Relaxed structures from a DFT study of C on Ga's site at the Ga core of the Frank partial of vacancy type in GaAs (F-43m)

They can include metastable forms and reference structures, such as a clean host or a free molecule. Learned potentials proposed many of the starting structures, and made any amorphous part.

The defect in the dipole's cell (As308CGa307, charge +1), relaxed in r2SCAN:
616
Lattice="21.3215 -21.2769 -1.8854 20.0624 21.2769 1.9412 0 0 16.0337" pbc="T T T"
As 23.988 -11.852 0.046
Ga 26.308 -10.99 0.024
As 26.331 -8.512 0.027
Ga 28.572 -7.449 0.004
As 33.075 -7.423 0.047
Ga 7.866 -6.659 0.043
Ga 35.287 -6.241 0.048
As 28.569 -4.986 0.01
Ga 23.992 -4.531 0.05
As 7.914 -4.187 0.03
Ga 10.275 -3.632 -0.034
Ga 30.574 -3.457 -0.003
Ga 3.362 -2.966 0.029
As 24.143 -2.103 0.048
As 3.509 -0.479 0.041
As 37.741 -0.358 0.048
As 19.124 -18.344 0.092
Ga 21.51 -17.577 0.093
As 21.598 -15.112 0.07
Ga 23.955 -14.322 0.057
Ga 16.943 -14.123 0.076
As 16.996 -11.655 0.069
Ga 19.342 -10.959 0.063
Ga 12.429 -10.424 0.078
As 19.371 -8.508 0.06
As 12.441 -7.967 0.088
Ga 21.693 -7.758 0.051
Ga 14.808 -7.402 0.057
As 21.696 -5.312 0.052
As 14.838 -4.968 0.058
Ga 17.182 -4.331 0.063
As 35.294 -3.721 0.053
Ga 37.656 -2.852 0.057
As 17.236 -1.912 0.083
Ga 26.455 -1.269 0.064
Ga 19.553 -1.179 0.058
Ga 12.693 -0.598 0.091
Ga 14.944 2.126 0.211
As 12.591 1.736 0.865
Ga 9.468 7.589 1.782
As 7.363 6.193 1.934
As 14.087 7.678 1.921
As 9.529 10.053 1.869
As 16.309 11.033 1.947
Ga 11.679 11.355 1.919
Ga 27.464 -14.275 2.028
As 27.478 -11.766 2.033
Ga 29.681 -10.58 1.999
As 22.837 -8.591 2.049
As 29.759 -8.103 2.016
Ga 25.143 -7.763 2.033
Ga 31.86 -6.677 2.014
As 25.138 -5.319 2.043
As 31.836 -4.132 2.008
As 4.51 -3.85 2.031
Ga 6.897 -3.178 2.032
Ga 22.981 -1.265 2.035
As 7.178 -0.661 2.021
As 34.125 -0.326 2.042
Ga 4.822 0.312 2.019
Ga 31.891 0.85 2.043
As 22.99 1.164 2.039
Ga 25.305 1.926 2.044
As 4.975 2.817 2.008
As 32.149 3.372 2.003
Ga 7.379 3.609 2.015
Ga 34.531 3.989 2.021
As 25.306 4.334 2.019
As 18.532 4.522 2.039
Ga 27.66 4.863 2.011
Ga 20.823 5.295 2.02
As 34.647 6.481 2.014
As 27.735 7.306 1.998
As 20.845 7.734 1.989
Ga 30.106 7.838 2.016
Ga 23.162 8.463 1.992
Ga 16.339 8.592 1.96
As 30.124 10.295 2.001
As 23.19 10.907 1.979
Ga 25.533 11.575 1.985
Ga 18.618 11.865 1.962
As 25.566 14.027 1.976
As 18.642 14.319 1.954
Ga 20.984 15.097 1.965
As 21.054 17.557 1.958
As 22.692 -18.41 2.101
Ga 17.948 -17.498 2.093
As 25.126 -15.142 2.063
As 18.068 -15.021 2.079
Ga 20.429 -14.282 2.074
As 20.48 -11.82 2.064
As 13.542 -11.362 2.069
Ga 22.815 -11.047 2.051
Ga 15.893 -10.734 2.071
As 15.913 -8.282 2.071
As 8.958 -7.589 2.054
Ga 18.259 -7.632 2.064
Ga 11.306 -6.981 2.062
As 18.278 -5.195 2.068
As 11.319 -4.496 2.067
Ga 20.59 -4.461 2.056
Ga 27.38 -4.356 2.052
Ga 13.725 -4.122 2.063
Ga 34.067 -2.925 2.054
As 20.671 -2.025 2.054
As 27.636 -1.951 2.139
As 13.692 -1.725 2.069
Ga 16.067 -1.073 2.071
Ga 38.974 0.453 2.052
As 16.247 1.32 2.086
Ga 18.517 2.091 2.053
Ga 13.985 5.28 2.122
As 11.563 4.76 2.536
As 12.738 1.5 3.381
As 10.846 6.902 3.658
Ga 29.455 -1.7 3.943
Ga 12.892 8.298 3.907
As 12.893 10.737 3.926
As 15.153 14.26 3.944
As 17.516 17.596 3.95
As 19.987 20.871 3.948
Ga 26.274 -11.035 4.04
As 26.278 -8.577 4.04
As 12.441 -7.96 4.043
Ga 28.506 -7.571 4.022
As 33.053 -7.397 4.016
As 28.504 -5.181 4.035
Ga 23.987 -4.551 4.047
Ga 3.362 -2.971 4.028
Ga 26.28 -1.283 4.04
Ga 19.528 -1.169 4.039
As 3.513 -0.485 3.998
Ga 1.178 0.392 3.994
As 30.534 0.453 4.048
Ga 35.389 0.51 4.045
Ga 21.853 2.01 4.04
Ga 15.032 2.121 4.022
As 8.555 2.611 4.043
As 35.627 3.035 4.033
Ga 3.759 3.654 3.993
As 28.734 4.071 4.048
As 21.911 4.443 4.03
Ga 31.125 4.414 4.024
Ga 24.22 5.175 4.036
Ga 17.428 5.349 4.042
As 31.214 6.883 4.012
Ga 33.572 7.453 4.018
As 24.273 7.604 3.997
As 17.436 7.782 3.985
Ga 26.618 8.235 3.982
Ga 19.736 8.581 3.995
As 26.647 10.674 3.983
As 19.75 11.029 3.974
Ga 29.018 11.225 4.001
Ga 15.138 11.785 3.951
Ga 22.079 11.785 3.981
As 22.124 14.242 3.971
Ga 24.479 14.95 3.981
Ga 17.475 15.128 3.957
Ga 19.885 18.394 3.958
As 19.117 -18.35 4.1
Ga 21.504 -17.587 4.104
As 21.586 -15.124 4.082
Ga 23.941 -14.343 4.071
Ga 16.944 -14.122 4.08
As 23.962 -11.878 4.058
As 16.997 -11.657 4.072
Ga 19.342 -10.962 4.069
Ga 12.434 -10.416 4.058
As 19.369 -8.513 4.065
Ga 21.691 -7.767 4.055
Ga 14.804 -7.386 4.081
Ga 7.859 -6.654 4.057
Ga 35.279 -6.247 4.056
As 21.69 -5.324 4.057
As 14.824 -4.947 4.09
Ga 17.172 -4.331 4.071
As 7.9 -4.179 4.061
Ga 30.545 -3.835 4.065
As 35.292 -3.73 4.051
Ga 37.653 -2.853 4.063
As 24.019 -2.122 4.077
As 17.219 -1.91 4.057
Ga 12.699 -0.788 4.129
As 37.733 -0.359 4.054
Ga 8.25 0.106 4.145
As 26.375 1.108 4.063
As 19.551 1.261 4.084
As 15.161 4.518 4.083
Ga 10.266 -3.655 4.173
Ga 11.025 3.098 4.247
As 10.348 -1.234 4.812
Ga 28.6 1.777 4.796
Ga 9.553 7.351 5.778
As 9.595 9.911 5.817
Ga 29.714 -10.661 5.95
As 7.351 6.156 5.894
As 13.989 7.549 5.942
Ga 11.67 11.365 5.911
Ga 27.496 -14.308 6.043
As 27.49 -11.801 6.03
As 29.772 -8.184 5.994
Ga 25.137 -7.765 6.044
Ga 31.876 -6.763 6.038
As 25.136 -5.316 6.046
Ga 27.392 -4.372 6.032
As 4.475 -3.867 6.04
As 27.715 -1.948 6.046
Ga 22.881 -1.262 6.045
As 34.145 -0.344 6.049
Ga 4.674 0.334 6.027
Ga 31.938 0.834 6.045
As 22.923 1.163 6.047
Ga 25.207 1.901 6.038
As 4.959 2.819 5.996
As 32.157 3.373 6.03
Ga 7.379 3.602 6.013
Ga 34.528 4 6.034
As 25.333 4.327 6.027
Ga 27.668 5.022 6.027
Ga 20.806 5.285 6.037
As 34.65 6.487 6.024
As 27.715 7.421 6.013
As 20.857 7.727 5.996
Ga 30.112 7.839 6.012
Ga 16.252 8.525 5.98
Ga 23.171 8.467 5.999
As 30.132 10.299 6.005
As 23.191 10.908 5.987
As 16.282 10.987 5.963
Ga 25.538 11.558 5.994
Ga 18.596 11.841 5.975
As 25.566 14.014 5.988
As 18.632 14.302 5.965
Ga 20.976 15.087 5.972
As 21.051 17.55 5.963
As 22.702 -18.411 6.111
Ga 17.945 -17.498 6.1
As 25.141 -15.15 6.071
As 18.063 -15.02 6.087
Ga 20.423 -14.284 6.083
As 20.474 -11.822 6.074
As 13.531 -11.342 6.075
Ga 22.809 -11.049 6.062
Ga 15.892 -10.749 6.076
As 22.831 -8.592 6.059
As 15.911 -8.303 6.073
As 8.972 -7.596 6.058
Ga 18.254 -7.642 6.07
Ga 11.355 -7.109 6.074
As 18.267 -5.206 6.072
As 11.404 -4.68 6.081
Ga 20.578 -4.471 6.058
As 31.886 -4.232 6.056
Ga 13.737 -4.019 6.097
Ga 6.839 -3.179 6.063
Ga 34.088 -2.94 6.057
As 20.589 -2.036 6.063
As 13.843 -1.573 6.137
Ga 16.188 -1.031 6.081
As 6.928 -0.645 6.081
Ga 38.981 0.447 6.059
As 16.045 1.374 6.129
Ga 18.38 2.108 6.074
As 18.503 4.534 6.066
Ga 13.893 5.095 6.073
As 12.103 3.455 6.382
As 10.379 -1.199 7.34
Ga 28.606 1.767 7.274
As 10.699 6.891 7.838
Ga 12.815 8.241 7.933
As 12.855 10.714 7.93
Ga 26.285 -11.042 8.038
As 26.282 -8.586 8.041
Ga 28.528 -7.619 8.008
As 28.502 -5.216 8.018
Ga 23.974 -4.552 8.04
As 7.915 -4.188 8.047
Ga 30.537 -3.867 8.043
Ga 10.276 -3.632 7.983
Ga 3.363 -2.967 8.045
As 24.009 -2.123 8.02
Ga 26.273 -1.288 8.011
Ga 8.336 0.202 7.96
Ga 1.177 0.393 8.032
As 26.378 1.106 8.013
As 8.588 2.824 8.042
As 35.626 3.033 8.038
Ga 3.777 3.65 8.001
As 28.734 4.071 8.012
As 21.917 4.445 8.039
Ga 31.124 4.427 8.024
Ga 24.223 5.182 8.012
As 31.211 6.894 8.02
Ga 33.569 7.467 8.022
As 24.27 7.609 8.012
As 17.446 7.781 7.981
Ga 26.615 8.24 8.035
Ga 19.744 8.577 7.992
As 26.643 10.676 8.013
As 19.752 11.024 7.98
Ga 29.014 11.222 8.005
Ga 15.109 11.772 7.957
Ga 22.079 11.779 7.99
As 22.116 14.233 7.98
As 15.139 14.254 7.952
Ga 24.467 14.938 7.987
Ga 17.467 15.126 7.964
As 17.512 17.597 7.957
Ga 19.888 18.396 7.965
As 20.011 20.874 7.955
As 19.12 -18.347 8.104
Ga 21.505 -17.584 8.107
As 21.589 -15.122 8.086
Ga 23.944 -14.341 8.072
Ga 16.945 -14.121 8.092
As 23.968 -11.879 8.062
As 16.994 -11.656 8.084
Ga 19.34 -10.964 8.078
Ga 12.43 -10.425 8.091
As 19.364 -8.514 8.075
As 12.44 -7.968 8.103
Ga 21.685 -7.769 8.062
Ga 14.807 -7.404 8.073
As 33.051 -7.399 8.066
Ga 7.867 -6.66 8.058
Ga 35.276 -6.244 8.071
As 21.679 -5.327 8.061
As 14.833 -4.971 8.075
Ga 17.177 -4.334 8.08
As 35.283 -3.727 8.074
Ga 37.65 -2.853 8.075
As 17.211 -1.914 8.106
Ga 29.437 -1.695 8.128
Ga 19.518 -1.174 8.084
Ga 12.695 -0.599 8.109
As 3.51 -0.48 8.056
As 37.731 -0.36 8.064
As 30.545 0.449 8.051
Ga 35.385 0.508 8.053
As 19.554 1.256 8.051
Ga 21.852 2.012 8.052
As 15.106 4.531 8.116
Ga 17.386 5.35 8.078
Ga 14.948 2.124 8.231
Ga 10.722 4.376 8.158
As 12.593 1.736 8.881
Ga 9.467 7.585 9.803
As 27.62 -1.98 9.926
As 14.083 7.682 9.934
As 9.529 10.049 9.893
Ga 11.67 11.371 9.937
Ga 27.462 -14.285 10.049
Ga 29.679 -10.607 10.033
As 29.743 -8.137 10.045
Ga 25.135 -7.779 10.048
As 25.116 -5.333 10.042
Ga 27.358 -4.388 9.987
As 4.511 -3.849 10.048
Ga 6.898 -3.178 10.049
Ga 22.949 -1.258 10.042
As 7.179 -0.661 10.037
Ga 4.822 0.312 10.035
Ga 25.298 1.938 10.019
As 4.974 2.815 10.024
Ga 7.378 3.607 10.031
Ga 34.538 3.999 10.042
As 25.304 4.345 10.032
Ga 27.658 4.878 10.04
Ga 20.825 5.295 10.044
As 7.361 6.189 9.952
As 34.648 6.488 10.027
As 27.734 7.319 10.026
As 20.847 7.734 10.011
Ga 30.108 7.839 10.018
Ga 23.164 8.464 10.016
Ga 16.337 8.592 9.977
As 30.124 10.297 10.013
As 23.191 10.907 10.001
As 16.306 11.033 9.964
Ga 25.534 11.574 10.01
Ga 18.616 11.863 9.979
As 25.567 14.026 9.996
As 18.642 14.318 9.97
Ga 20.984 15.095 9.981
As 21.055 17.555 9.973
As 22.691 -18.411 10.116
Ga 17.957 -17.495 10.108
As 25.123 -15.147 10.08
As 18.071 -15.019 10.096
Ga 20.43 -14.284 10.092
As 20.478 -11.822 10.082
As 27.472 -11.78 10.053
As 13.545 -11.356 10.086
Ga 22.812 -11.053 10.069
Ga 15.898 -10.731 10.088
As 22.829 -8.598 10.064
As 15.914 -8.28 10.088
As 8.957 -7.59 10.071
Ga 18.26 -7.633 10.081
Ga 11.307 -6.983 10.079
Ga 31.843 -6.731 10.072
As 18.277 -5.196 10.084
As 11.319 -4.497 10.085
Ga 20.589 -4.462 10.069
As 31.827 -4.153 10.101
Ga 13.726 -4.123 10.082
Ga 34.067 -2.912 10.071
As 20.649 -2.026 10.071
As 13.692 -1.725 10.093
Ga 16.067 -1.075 10.102
As 34.115 -0.314 10.061
Ga 38.977 0.452 10.062
Ga 31.897 0.898 10.066
As 22.984 1.169 10.052
As 16.248 1.319 10.11
Ga 18.517 2.091 10.081
As 32.153 3.407 10.05
As 18.534 4.521 10.061
Ga 13.985 5.283 10.138
As 11.562 4.761 10.552
As 12.736 1.501 11.399
As 10.844 6.902 11.679
Ga 26.374 -1.257 11.947
Ga 12.889 8.301 11.921
As 12.887 10.741 11.939
Ga 28.509 -7.521 12.035
As 28.474 -5.11 12.024
Ga 23.994 -4.535 12.047
Ga 3.363 -2.969 12.044
As 24.088 -2.105 12.026
As 3.514 -0.484 12.015
Ga 1.179 0.392 12.01
As 26.406 1.125 12.029
Ga 15.031 2.123 12.042
As 35.64 3.041 12.046
Ga 3.757 3.651 12.01
Ga 31.143 4.463 12.044
As 31.214 6.918 12.028
Ga 33.582 7.46 12.033
As 24.278 7.597 12.021
As 17.436 7.783 12.001
Ga 26.624 8.225 12.017
Ga 19.736 8.582 12.014
As 26.649 10.668 12.01
As 19.75 11.029 11.991
Ga 29.019 11.224 12.017
Ga 15.136 11.785 11.968
Ga 22.079 11.785 12
As 22.125 14.242 11.988
As 15.152 14.26 11.959
Ga 24.479 14.952 11.999
Ga 17.476 15.128 11.971
As 17.518 17.595 11.962
Ga 19.886 18.394 11.972
As 19.989 20.87 11.961
As 19.123 -18.347 12.117
Ga 21.508 -17.585 12.122
As 21.589 -15.121 12.1
Ga 23.944 -14.338 12.088
Ga 16.961 -14.107 12.098
As 23.966 -11.872 12.077
As 17.005 -11.645 12.091
Ga 19.35 -10.954 12.087
Ga 26.278 -11.023 12.057
Ga 12.435 -10.416 12.077
As 26.285 -8.559 12.059
As 19.375 -8.504 12.083
As 12.443 -7.959 12.061
Ga 21.697 -7.759 12.071
Ga 14.807 -7.385 12.099
As 33.069 -7.42 12.056
Ga 7.86 -6.655 12.075
Ga 35.286 -6.244 12.073
As 21.697 -5.314 12.07
As 14.828 -4.945 12.109
Ga 17.178 -4.33 12.092
As 7.9 -4.18 12.079
Ga 30.523 -3.771 12.118
As 35.301 -3.724 12.061
Ga 37.661 -2.851 12.076
As 17.235 -1.91 12.086
Ga 19.551 -1.174 12.078
Ga 12.698 -0.787 12.15
As 37.748 -0.358 12.066
As 30.595 0.335 12.107
Ga 35.411 0.513 12.057
As 19.562 1.257 12.109
Ga 21.867 2.003 12.064
As 8.553 2.612 12.06
As 28.766 4.042 12.06
As 21.917 4.438 12.055
As 15.161 4.519 12.099
Ga 24.228 5.165 12.058
Ga 17.427 5.35 12.061
Ga 10.266 -3.655 12.191
Ga 8.249 0.106 12.163
Ga 11.023 3.097 12.262
Ga 28.669 1.703 12.708
As 10.348 -1.234 12.83
Ga 29.913 -1.688 13.387
Ga 9.554 7.346 13.806
As 7.35 6.155 13.917
As 9.59 9.906 13.855
Ga 11.673 11.34 13.937
Ga 29.703 -10.628 13.978
As 29.755 -8.14 14.02
Ga 27.334 -4.406 14.038
As 27.499 -1.992 13.977
Ga 4.673 0.334 14.046
Ga 32.033 0.998 13.972
Ga 25.248 1.871 14.046
As 4.958 2.82 14.015
Ga 7.379 3.602 14.034
As 25.351 4.304 14.047
As 34.667 6.511 14.043
As 27.728 7.376 14.039
As 13.989 7.548 13.954
As 20.857 7.725 14.013
Ga 30.112 7.849 14.035
Ga 16.251 8.525 13.995
Ga 23.172 8.463 14.02
As 30.13 10.305 14.025
As 23.192 10.905 14.005
As 16.283 10.987 13.978
Ga 25.538 11.559 14.013
Ga 18.596 11.842 13.991
As 25.565 14.016 14.006
As 18.633 14.304 13.979
Ga 20.977 15.089 13.988
As 21.052 17.551 13.978
As 22.703 -18.408 14.13
Ga 17.956 -17.494 14.12
As 25.144 -15.143 14.089
As 18.068 -15.016 14.106
Ga 20.427 -14.281 14.102
Ga 27.497 -14.298 14.063
As 20.477 -11.819 14.093
As 27.49 -11.785 14.05
As 13.535 -11.337 14.095
Ga 22.81 -11.047 14.081
Ga 15.896 -10.743 14.096
As 22.827 -8.593 14.079
As 15.918 -8.297 14.092
Ga 25.131 -7.773 14.065
As 8.971 -7.597 14.077
Ga 18.261 -7.635 14.089
Ga 11.355 -7.109 14.093
Ga 31.885 -6.791 14.069
As 25.096 -5.33 14.067
As 18.281 -5.199 14.091
As 11.405 -4.68 14.098
Ga 20.594 -4.465 14.079
As 31.919 -4.271 14.099
Ga 13.738 -4.018 14.115
As 4.474 -3.864 14.057
Ga 6.838 -3.179 14.08
Ga 34.095 -2.94 14.064
As 20.671 -2.033 14.083
Ga 22.998 -1.282 14.07
Ga 16.193 -1.031 14.102
As 6.927 -0.645 14.098
As 34.172 -0.317 14.055
Ga 38.987 0.45 14.075
As 22.959 1.147 14.064
As 16.048 1.374 14.147
Ga 18.384 2.106 14.094
As 32.195 3.476 14.056
Ga 34.578 4.03 14.054
As 18.504 4.533 14.084
Ga 27.697 4.96 14.06
Ga 13.89 5.095 14.086
Ga 20.807 5.283 14.056
As 13.846 -1.572 14.156
As 12.102 3.452 14.395
Ga 28.618 1.69 15.205
C 30.391 -1.574 15.328
As 10.377 -1.2 15.357
As 30.702 0.159 15.945
As 10.704 6.88 15.859
Ga 8.335 0.2 15.978
Ga 3.778 3.654 16.02
As 28.777 3.978 16.046
Ga 24.229 5.164 16.031
As 31.214 6.916 16.045
Ga 33.578 7.472 16.046
As 24.274 7.596 16.027
As 17.445 7.782 15.996
Ga 12.821 8.227 15.95
Ga 26.62 8.228 16.047
Ga 19.742 8.579 16.006
As 12.867 10.699 15.951
As 26.644 10.668 16.025
As 19.751 11.026 15.996
Ga 29.013 11.222 16.028
Ga 15.114 11.771 15.972
Ga 22.078 11.781 16.005
As 22.115 14.235 15.996
As 15.147 14.254 15.966
Ga 24.466 14.941 16.003
Ga 17.472 15.128 15.979
As 17.517 17.598 15.973
Ga 19.891 18.397 15.981
As 20.015 20.875 15.972
Ga 1.177 0.395 16.052
Ga 35.399 0.512 16.067
As 26.417 1.114 16.062
As 19.568 1.252 16.063
Ga 21.871 2.001 16.066
As 8.588 2.821 16.06
As 35.641 3.037 16.058
As 21.922 4.436 16.053
As 15.103 4.532 16.13
Ga 31.141 4.464 16.056
Ga 17.383 5.352 16.092
Ga 10.725 4.365 16.176
